PBEsol, from the optical spectrum run on Pt2YLi (#225), wavelength: 633, thickness: 10 finished: plasma frequency ω_p of the free electrons = 4.88 eV
r2SCAN+rVV10, from the optical spectrum run on Li3Ba2BiTe3 (Pmm2) finished: plasma frequency ω_p of the free electrons = 3.86 eV
r2SCAN, from the optical spectrum run on Pd2TiLi (#225) finished: plasma frequency ω_p of the free electrons = 5.57 eV
PBE, from the optical spectrum run on In2Cd2Ca4Te (#139), wavelength: 800, thickness: 10 finished: plasma frequency ω_p of the free electrons = 4.33 eV
r2SCAN+rVV10, from the optical spectrum run on SnNbSb (#69) finished: plasma frequency ω_p of the free electrons = 2.98 eV
r2SCAN, from the optical spectrum run on Al3Pd4Li (#229) finished: plasma frequency ω_p of the free electrons = 7.03 eV
r2SCAN+rVV10, from the optical spectrum run on Y8B9F8 (#38) finished: plasma frequency ω_p of the free electrons = 3.76 eV
PBEsol, from the optical spectrum run on Tc3ScC (#221), wavelength: 450, thickness: 10 finished: plasma frequency ω_p of the free electrons = 5.01 eV
r2SCAN, from the optical spectrum run on Ni4MgBaP4 (#123) finished: plasma frequency ω_p of the free electrons = 4.07 eV
r2SCAN+rVV10, from the optical spectrum run on Nb2Se3 (#11) finished: plasma frequency ω_p of the free electrons = 1.80 eV